Calculated properties

When a (110)-oriented slab of intermetallic NiAu$_2$Zn (≈8 Å thick, Au → Ag substitution at the outermost Au sites) is calculated with TM, the density of states N(E) averaged over approximately E$_F$ ± 0.2 eV is 0.502 states/eV per atom.
When Sc$_4$AsTe$_3$ [#139] is calculated with vdW-DF3-opt2, the density of states N(E) averaged over approximately E$_F$ ± 0.2 eV is 0.550 states/eV per atom.
When intermetallic Y$_2$Rh$_2$In (010) [#71] (8.7 Å slab) is calculated with DFT (PBEsol), the density of states N(E) averaged over approximately E$_F$ ± 0.2 eV is 0.757 states/eV per atom.
We ran HISS on a (100) film of Ca2AlF8 (about 13 Å thick (on the ordered crystal's own axes)) and found that its density of states N(E) averaged over approximately E$_F$ ± 0.2 eV is 0.425 states/eV per atom.
We ran DFT (PBEsol) on intermetallic Co$_4$PdNi (11$\bar{2}$0) [#156] (3.8 Å slab) and found that its density of states N(E) averaged over approximately E$_F$ ± 0.2 eV is 1.334 states/eV per atom, its spin polarization ratio near the Fermi energy is -71.39 % and its maximum site-projected spin moment is 1.996 μB.
We ran hybrid DFT (HSE06) on a (001) film of NiSi (about 8 Å thick) and found that its density of states N(E) averaged over approximately E$_F$ ± 0.2 eV is 0.269 states/eV per atom.
When Ba$_2$N$_2$F (010) [#15] (6.2 Å slab) is calculated with DFT (PBEsol), the density of states N(E) averaged over approximately E$_F$ ± 0.2 eV is 0.612 states/eV per atom.
We ran DFT (PBEsol) on the (100) surface of Au2SnBi [Pmmn] (8.8 Å film) (remark: doubtful) and found that its density of states N(E) averaged over approximately E$_F$ ± 0.2 eV is 0.458 states/eV per atom.
We ran r²SCAN+D3(BJ) on intermetallic ScInAl (11$\bar{2}$0) [#187] (11.6 Å slab) and found that its density of states N(E) averaged over approximately E$_F$ ± 0.2 eV is 0.519 states/eV per atom.
We ran DFT (PBEsol) on intermetallic Co$_3$Zn (110) [#123] (3.6 Å slab) and found that its density of states N(E) averaged over approximately E$_F$ ± 0.2 eV is 1.276 states/eV per atom and its maximum site-projected spin moment is 1.759 μB.
When a (001)-oriented slab of CmAs (film thickness ~12 Å) is calculated with PBEsol+U, the density of states N(E) averaged over approximately E$_F$ ± 0.2 eV is 0.173 states/eV per atom, the spin polarization ratio near the Fermi energy is 33.00 % and the maximum site-projected spin moment is 6.745 μB.
We ran DFT (r2SCAN) on a (110)-oriented slab of intermetallic HfCu$_2$In (≈9 Å thick, Cu → Ni substitution at the outermost Cu sites) and found that its density of states N(E) averaged over approximately E$_F$ ± 0.2 eV is 0.570 states/eV per atom.